| Crystal | Symmetry | System | Method | Remark | Result |
|---|---|---|---|---|---|
| InGaZnO4 (amorphous) | - | O atom (bonded to 2 Ga and 1 Zn; 3.03 Å from the defect) at an O vacancy (charge 0; the missing O was bonded to 1 Ga and 2 Zn; nearest metals Zn at 1.6 Å, Ga at 1.7 Å, Zn at 1.8 Å, Zn at 2.7 Å and Zn at 3.3 Å) | HSE06 on r²SCAN geometries | such values missed their lab check; a learned potential made the glass | NQCC C_Q for ¹⁷O 4.91 MHz |
| gallium nitride | P6_3mc, No. 186 | Zr_Ga at the (10-10) IDB* inversion domain boundary, net charge +1 e | PBEsol on r²SCAN geometries | not checked against measurements | E_seg at the site nearest the fault plane, negative for binding -0.080 eV; minimum segregation energy among sites near the fault, negative if attractive -0.076 eV |
| hydrogenated amorphous silicon-carbon alloy (a-SiC:H) with 42 at.% H (model composition Si40C44H60) | - | reaction Si-Si + H2 → Si-H + H-Si of one molecule with one Si-Si bond, cleaving one typical 2.41 Å bond, attacked Si center with 3 C and 1 Si ligands, leaving Si with 3 C and 1 Si, angles to the bond at the leaving atom 100°, 104° and 118° | rev-vdW-DF2 on r²SCAN+rVV10 geometries | barely checked against measurements; the glass is a bond-switching model; other bonds change too; probably about 0.2 eV too low, to judge by coupled cluster on molecules; the highest of 4 saddles; the molecule is no longer intact at the start; the search may have missed a lower form | activation energy relative to the molecule's lowest-energy state next to the bond 2.05 eV |
| gaseous Fe(CO)2 | - | name: dicarbonyliron | ωB97M-V//ωB97X-D3(BJ) | not checked against measurements; the double hybrid and the other functionals disagree; a ground state's spin is unsure; spin-contaminated | adiabatic electron affinity 0.87 eV; vertical photodetachment energy of the anion 1.02 eV |
| Mo(110)-(2×1)-O (0.5 ML, threefold hollow sites) | - | reaction aniline → NHPh* + H* (by N-H scission, on the surface's metal atoms), slab cell with a surface area of 1.12 nm² | rev-vdW-DF2//r²SCAN+rVV10 | not checked against measurements | ΔE, separated reactants → adsorbed products -1.52 eV |
| hydrogen-covered silicon (001) 2×1 surface | - | reaction SiH3(g) + H* → SiH4(g) (abstraction by a radical) at a surface Ge atom next to Ge, lateral cell area of 2.36 nm² | RPBE//r²SCAN+rVV10 | not checked against measurements | E_ads of the unreacted molecule (negative = bound) 0.18 eV; net reaction energy including product desorption, from separated reactants to separated products -0.86 eV; E_rxn with the gaseous product still adsorbed, relative to the separated reactants -0.68 eV; energy required to desorb the gaseous product -0.18 eV |
| Zn(iPr)2 adsorbed on bare Cu(111) | - | coverage 0.67 per nm², reacted: split into ZnC3H7 (on Cu) and C3H7 (on Cu), 1 Zn-C bond opened | rev-vdW-DF2 | the same calculation in r2SCAN+rVV10 missed its lab check; other products may be lower | adsorption energy of the reacted state relative to the gas-phase molecule (negative if exothermic) -1.21 eV |
| O2 adsorbed on hydroxylated wurtzite ZnO(0001) with 5.6 bridging OH per nm² | - | adsorbed without dissociation, 0.92/nm² | r²SCAN+rVV10 | the slab has an unscreened polarization field | deformation energy of the surface 0.00 eV; deformation energy of the adsorbate 0.00 eV; adsorbate-surface interaction energy E_int at the adsorbed geometry -0.22 eV; nonlocal vdW term of the adsorption energy -0.13 eV; change in zero-point energy upon adsorption 0.01 eV; highest harmonic ν̃ of the adsorbate 1554 cm-1 |
| free-standing (001) slab of polar orthorhombic (Pca21) HfO2 with 6 cation layers | - | polar axis c, 1×2 cell, with 2 × (OH⁻ added on the positive face and H⁺ added on the negative face), doped with 1 Y for Hf and 1 interstitial H per 52 Å² cell, dopants in the middle layers | LDA on r²SCAN+rVV10 geometries | not checked against measurements; includes a lasting rearrangement of the host; sensitive to the arrangement of H; its sign can depend on which middle layer the dopants took | change in vacuum-level offset upon doping (positive-polarization face minus negative-polarization face) -0.17 eV |
| polar orthorhombic (Pca21) ZrO2 with Ba on 6.25% of the cation sites and W on 6.25% of the cation sites | - | stress-free, one quasi-random Zr28Ba2W2O64 cell, single domain, axis 1 the long one and 3 along the polarization as counted from fluorite | DFT (LDA) | not checked against measurements; uncertain, as one strain is very soft; functionals disagree widely | d33 -7.3 pm/V |
| amorphous In-Ga oxide (In:Ga = 1:5) | - | Ga atom (neighbours O at 1.85, 1.89 and 1.90 Å; H at 1.66 Å; nearest metal Ga at 2.75 Å; 1.66 Å from the defect) at an O vacancy holding one H (charge 0; as H on metal; the missing O was bonded to 3 Ga; nearest metals Ga at 1.8 Å, Ga at 1.9 Å, Ga at 2.2 Å, Ga at 3.3 Å and In at 3.9 Å) | HSE06 on r²SCAN geometries | not checked against measurements; a learned potential made the glass; the structure isn't a minimum in HSE06; this method's Ga and In couplings were 30 to 70% too small in two measured radicals; the isotropic part lacks core polarization; this form is never the stable one in HSE06 | a_iso for ⁶⁹Ga 206 MHz; principal value of A(⁶⁹Ga) with the smallest magnitude 190 MHz; ⁶⁹Ga hyperfine principal value (intermediate in magnitude) 192 MHz; principal value of A(⁶⁹Ga) with the largest magnitude 236 MHz |
| gas-phase dissociation BH2(NH3)⁻ (in loosely held pieces) → BH(NH3)⁻ (as loosely held pieces) + H | - | - | ωB97M-V//ωB97X-D3(BJ) | not checked against measurements | dissociation energy (T = 0 K) 5.99 eV |
| the gas-phase reaction MoCl4(NCMe)2 + H2 → MoHCl3(NCMe)2 + HCl | - | NCMe: acetonitrile | ωB97M-V//PBE0-D3(BJ) | not checked against measurements | 298 K reaction enthalpy 92.2 kJ mol⁻¹; Δ_rG (298 K, 1 bar) 83 kJ mol⁻¹; Δ_rG (500 K, 1 bar) 78 kJ mol⁻¹; Δ_rG (700 K, 1 bar) 73 kJ mol⁻¹ |
| Ru(0001) surface with a 1/4 ML p(2×2) oxygen adlayer in hcp hollow sites | - | O atom (bonded to C) of intact adsorbed CO2, areal coverage of 0.99 per square nanometer | r²SCAN ΔSCF on r²SCAN+rVV10 geometries | - | binding energy E_b of the oxygen 1s level with respect to the Fermi energy after calibration to one experimental line 534.20 eV |
| amorphous SiO2 with a surface F density of 4.1 nm⁻² | - | reaction RuO4 → RuO4* (with its Ru=O added across a bond of the surface's Si, which opens), supercell area 1.45 nm², p_gas = 10 Pa | transition-state theory on r²SCAN+rVV10 | this method missed its lab check on sticking probabilities; a higher saddle may lie on the way; an unconfirmed saddle; one patch of a glass that a learned potential made; the product can fall back, so it assumes a further step that takes 1 s; the product is barely a minimum; the slab has a lower form; with estimated vibrations | log10 of the site-normalized net reaction rate in s⁻¹ at 150 °C, with competing channels neglected -19.6; log10 of the site-normalized net reaction rate in s⁻¹ at 250 °C, with competing channels neglected -18.2; log10 of the site-normalized net reaction rate in s⁻¹ at 350 °C, with competing channels neglected -17.3; log10 of the site-normalized net reaction rate in s⁻¹ at 450 °C, with competing channels neglected -16.6 |
| iridium | Fm-3m, No. 225 | F_i, p(F2) = 1 bar, compound formation neglected | DFT-r2SCAN | not checked against measurements | log₁₀ c_eq (dissolved F atoms per host atom, T = 100 °C) -59.8; log₁₀ c_eq (dissolved F atoms per host atom, T = 400 °C) -35.1; log₁₀ c_eq (dissolved F atoms per host atom, T = 800 °C) -23.6 |
| a free-standing (101) film of 5 cation layers cut from non-polar orthorhombic (Pbcn) ZrO2 | - | indexed on a 5.0 × 5.6 × 5.2 Å cell, bare | one-shot HSE06 on r²SCAN+rVV10 orbitals and geometries | not checked against measurements; the Pbcn crystal isn't quite a minimum; the film left that phase as it relaxed, and what it became depends on the search | surface excess energy per unit area relative to the parent crystal, averaged over both sides 1.502 J/m^2; energy with respect to the bulk monoclinic (P21/c) phase 868.7 meV per cation |
| zinc blende ZnO with Be on 41.7% of the cation sites | - | stress-free, one quasi-random Zn28Be20O48 cell | HSE06 on r²SCAN+rVV10 geometries | not checked against measurements | energy above the wurtzite phase -5.1 meV per formula unit |
| aluminum | Fm-3m, No. 225 | Al-site Ga impurity at the edge dislocation (b = 1/2⟨110⟩), Burgers vector b = 1/2⟨110⟩, ξ = ⟨112⟩, glide on (111), linear defect density of 1 per 9.8 Å | RPBE on PBEsol geometries | the same calculation in r2SCAN missed its lab check | dislocation binding energy E_b (E_b > 0 means attraction) 0.11 eV |
| reaction 2 Ir(CH2CHCH2)(CO)3(g) + 9 Al(CH3)3(g) → Ir2Al9(s) + 33/2 C2H2(g) + 6 CO(g) + 29 H2(g) | - | - | optB88-vdW//rev-vdW-DF2 | this method missed its lab check, putting depositions too far uphill | electronic energy change of the reaction, ΔE 47.60 eV; reaction free energy ΔG(T = 200 °C, p_i = 1 bar for each gas) 18.79 eV; reaction free energy ΔG(T = 300 °C, p_i = 1 bar for each gas) 14.05 eV; reaction free energy ΔG(T = 400 °C, p_i = 1 bar for each gas) 9.25 eV |
| amorphous InGaZnO4 with an amorphous Al2O3 overlayer | - | O atom (bonded to 2 Al at 1.76 to 1.84 Å and 1 Zn at 2.03 Å; 0.3 Å into the amorphous Al2O3 from the interface) in a stack | r²SCAN ΔSCF on HSE06 geometries | atoms' shifts narrowly missed their lab check; one small model of the interface; the band offset between the layers probably has the wrong sign | core-level shift (CLS) of O 1s from its mean binding energy at interior sites of the amorphous InGaZnO4 0.23 eV |
| Hf-substituted CoSi2(111) (Si-terminated, one Si → Hf, site depth 6.1 Å) | - | - | rev-vdW-DF2 | - | height of the hafnium atom over the uppermost atoms of the pristine surface -6.06 Å; distance of Hf from the ideal lattice position 0.03 Å; shortest d(Hf–Co) 2.42 Å; shortest d(Hf–Si) 2.76 Å; partial charge on Hf from Bader analysis 1.37 e; largest atomic displacement in the host lattice 0.23 Å |
| post-reaction complex for the gas-phase ligand metathesis Ga(CH3)3 + Al(C2H5)3 → Ga(C2H5)(CH3)2 + Al(C2H5)2(CH3) | - | spin-zero state | ωB97X-D3(BJ) | - | gallium–carbon distance for the bond that the reaction cleaves 2.18 Å; MBO of the Ga–C bond that breaks in the reaction 0.55; aluminum–carbon distance for the bond that the reaction cleaves 3.65 Å; MBO of the Al–C bond that breaks in the reaction 0.00; d(Ga–C) for the bond formed by the reaction 1.98 Å; Mayer bond index of the Ga-C bond that the reaction creates 1.06 |
| interstitial hydrogen just below the silicon-terminated (011) surface of PtSi | - | axes b < a < c, 1.3 H atoms/nm², most stable site up to 2.37 Å deep | rev-vdW-DF2 | this method missed its lab check on pure metals; a host atom moved far off its site | H solution energy relative to half a gas-phase H2 molecule (negative if exothermic) 0.92 eV |